Simulation summary

At the a photovoltaic cell's simulation (drift-diffusion from r²SCAN and HSE06, with an input set by hand) level, BaSbS₂F (space group #62) (light: 638, lifetime: 1, gap: HSE06, bands: semilocal, shift: 0.8) (remark: with an input set by hand) shows an optical-to-electrical conversion efficiency under 638 nm laser irradiation of 45.3 %, a PV cell open circuit voltage under laser light (λ = 638 nm) of 1.22 V, a J_sc/P_in (638 nm laser) of 490 mA/W and a fill factor (FF) under a 638 nm laser of 76 %.
At the a photovoltaic cell's simulation (drift-diffusion, with HSE06's gap and AMSET on r²SCAN's bands) level, Cu10In4Ga5AlS20 (space group I-4) (light: 638, lifetime: 1, gap: HSE06, bands: semilocal) shows an optical-to-electrical conversion efficiency under 638 nm laser irradiation of 54.9 %, a PV cell open circuit voltage under laser light (λ = 638 nm) of 1.35 V, a J_sc/P_in (638 nm laser) of 500 mA/W and a fill factor (FF) under a 638 nm laser of 81 %.